First-principles data

Compound  System  Theory  Remark  O 1s core-level binding energy shift relative to the O average in the defect-free film [eV]
amorphous InGaZnO4 of low density (5.53 g/cm³)  O atom (of a hydroxyl; neighbours Ga at 1.88 Å (which has 4 O), In at 2.18 Å (5 O); H at 0.988 Å; 0.99 Å from the defect) at interstitial H (charge +1; as a hydroxyl; nearest metals Ga at 2.3 Å, In at 2.8 Å, In at 2.9 Å, In at 3.2 Å and In at 3.3 Å)  r²SCAN ΔSCF  a learned potential made the glass; without the cell's charged background, about 0.2 eV higher per unit of positive charge  1.34